Formula & Symmetry & System & Functional & Remark & Result \\
\hline
Ge & Fd-3m, #227 & ordered alloy with Mg substituting for 1 of 16 Ge atoms, neutral Ge15Mg cell of symmetry F-43m, in tension along [111], other stresses relaxed & DFT-PBEsol & - & true tensile stress (at 1% tensile strain) 0.74 GPa; true tensile stress (at 2.5% tensile strain) 1.90 GPa; true tensile stress (at 5% tensile strain) 3.76 GPa; true tensile stress (at 7.5% tensile strain) 5.68 GPa; true tensile stress (at 10% tensile strain) 7.64 GPa; true tensile stress (at 12.5% tensile strain) 9.09 GPa \\
Cu & Fm-3m & ordered alloy with La on 1 of 16 Cu sites, neutral Cu15La cell of symmetry Im-3m, in tension along [110], other stresses relaxed & RPBE & so low a stress is rough, and there may be a later peak; past the peak, where the crystal may have given way & true tensile stress (at 4.7% tensile strain) 1.35 GPa \\
AlAs & F-43m, #216 & under a constant hydrostatic pressure of 4 GPa, in tension along [100], other stresses relaxed, stress and strain counted from the hydrostatic state & RPBE & - & true tensile stress (at 1% tensile strain) 0.75 GPa; true tensile stress (at 2.5% tensile strain) 1.93 GPa; true tensile stress (at 5% tensile strain) 4.07 GPa; true tensile stress (at 7.5% tensile strain) 6.37 GPa; true tensile stress (at 10% tensile strain) 8.77 GPa; true tensile stress (at 12.5% tensile strain) 11.2 GPa \\
CoAl & Pm-3m, #221 & in tension along [221], other stresses relaxed & DFT-PBEsol & - & true tensile stress (at 1% tensile strain) 3.28 GPa; true tensile stress (at 2.5% tensile strain) 7.84 GPa; true tensile stress (at 5% tensile strain) 14.3 GPa; true tensile stress (at 7.5% tensile strain) 19.5 GPa; true tensile stress (at 10% tensile strain) 23.5 GPa; true tensile stress (at 12.5% tensile strain) 26.5 GPa \\
Ru & P6$_3$/mmc, #194 & ordered alloy with V substituting for 1 of 16 Ru atoms, neutral Ru15V cell of symmetry P-6m2, in tension along [0001], other stresses relaxed & DFT-r2SCAN & - & true tensile stress (at 1% tensile strain) 5.60 GPa; true tensile stress (at 2.5% tensile strain) 13.4 GPa; true tensile stress (at 5% tensile strain) 25.0 GPa; true tensile stress (at 7.5% tensile strain) 34.5 GPa; true tensile stress (at 8.8% tensile strain) 38.4 GPa; true tensile stress (at 10% tensile strain) 41.3 GPa \\
Ni & Fm-3m, #225 & in tension along [111], other stresses relaxed & DFT-PBEsol & past the first instability in PBEsol & true tensile stress (at 30% tensile strain) 38.0 GPa \\
AlN & P63mc & ordered alloy with Te on 1 of 8 N sites, wurtzite structure, neutral Al8N7Te cell of symmetry P3m1, in tension along [0001], other stresses relaxed & DFT-PBEsol & the structure may change to another form before the highest stress & true tensile stress (at 22.5% tensile strain) 22.6 GPa \\
TaAl$_3$ & I4/mmm, #139 & D022 structure, under a constant hydrostatic tension of 2 GPa, in tension along [100], other stresses relaxed, stress and strain counted from the hydrostatic state & DFT-PBEsol & past the first instability in r2SCAN & true tensile stress (at 13.8% tensile strain) 19.7 GPa; true tensile stress (at 14.4% tensile strain) 19.4 GPa; true tensile stress (at 15% tensile strain) 18.6 GPa \\
Mo & Im-3m, #229 & ordered alloy with Ir substituting for 1 of 16 Mo atoms, neutral Mo15Ir cell of symmetry Pm-3m, in tension along [100], other stresses relaxed & DFT-r2SCAN & - & true tensile stress (at 12.5% tensile strain) 25.3 GPa; true tensile stress (at 13.8% tensile strain) 24.5 GPa; true tensile stress (at 15% tensile strain) 23.3 GPa \\
Pt2Si & I4/mmm & in tension along [001], other stresses relaxed & DFT-PBEsol & past the first instability in r2SCAN & true tensile stress (at 32.5% tensile strain) 33.3 GPa; true tensile stress (at 35% tensile strain) 33.8 GPa; true tensile stress (at 37.5% tensile strain) 34.2 GPa; true tensile stress (at 40% tensile strain) 34.4 GPa; true tensile stress (at 42.5% tensile strain) 34.4 GPa; true tensile stress (at 45% tensile strain) 34.3 GPa \\
Ti2AlC & P63/mmc & MAX-phase structure, in tension along [2-1-10], other stresses relaxed & DFT-PBEsol & - & true tensile stress (at 1% tensile strain) 2.88 GPa; true tensile stress (at 2.5% tensile strain) 6.91 GPa; true tensile stress (at 5% tensile strain) 13.0 GPa; true tensile stress (at 7.5% tensile strain) 18.2 GPa; true tensile stress (at 10% tensile strain) 22.7 GPa; true tensile stress (at 12.5% tensile strain) 26.4 GPa \\
Mo$_5$Si$_3$ & I4/mcm, #140 & W5Si3-type structure, in tension along [001], other stresses relaxed & RPBE & past the first instability in r2SCAN & true tensile stress (at 25% tensile strain) 26.0 GPa; true tensile stress (at 27.5% tensile strain) 26.4 GPa; true tensile stress (at 30% tensile strain) 26.7 GPa; true tensile stress (at 32.5% tensile strain) 27.0 GPa; true tensile stress (at 35% tensile strain) 27.3 GPa; true tensile stress (at 37.5% tensile strain) 27.4 GPa \\
Ni$_3$Si & Pm-3m, #221 & L12 structure, in tension along [100], other stresses relaxed & DFT-r2SCAN & run without spin, though a magnetic state lies lower at the highest stress; past the first instability in r2SCAN & true tensile stress (at 35% tensile strain) 42.6 GPa \\
CuPd & Pm-3m, #221 & in tension along [111], other stresses relaxed & DFT-PBEsol & - & true tensile stress (at 1% tensile strain) 2.46 GPa; true tensile stress (at 2.5% tensile strain) 5.65 GPa; true tensile stress (at 5% tensile strain) 9.97 GPa; true tensile stress (at 7.5% tensile strain) 13.2 GPa \\
GeTe & R3m, #160 & polar rhombohedral structure, in tension along [2-1-10], other stresses relaxed & DFT-PBEsol & past the first instability in r2SCAN & true tensile stress (at 5% tensile strain) 3.71 GPa; true tensile stress (at 7.5% tensile strain) 5.23 GPa; true tensile stress (at 10% tensile strain) 6.65 GPa; true tensile stress (at 12.5% tensile strain) 7.70 GPa; true tensile stress (at 15% tensile strain) 8.45 GPa; true tensile stress (at 17.5% tensile strain) 8.73 GPa \\
NiAl & Pm-3m & in tension along [221], other stresses relaxed & DFT-PBEsol & past the first instability in r2SCAN & true tensile stress (at 10% tensile strain) 18.5 GPa; true tensile stress (at 12.5% tensile strain) 20.7 GPa; true tensile stress (at 15% tensile strain) 22.2 GPa; true tensile stress (at 17.5% tensile strain) 22.8 GPa; true tensile stress (at 20% tensile strain) 23.0 GPa; true tensile stress (at 22.5% tensile strain) 22.7 GPa \\
ZrB$_2$ & P6/mmm, #191 & AlB2-type structure, in tension along [10-10], other stresses relaxed & RPBE & - & true tensile stress (at 1% tensile strain) 4.99 GPa; true tensile stress (at 2.5% tensile strain) 11.9 GPa; true tensile stress (at 5% tensile strain) 21.5 GPa; true tensile stress (at 7.5% tensile strain) 27.6 GPa; true tensile stress (at 8.8% tensile strain) 29.0 GPa; true tensile stress (at 10% tensile strain) 29.9 GPa \\